First-principles data

| compound | case | functional | work function φ [eV] |
|---|---|---|---|
| full-Heusler SnMnNi2 | (1 1 0) surface, film 4.3 angstroms in thickness | GGA-PBE | 4.34 |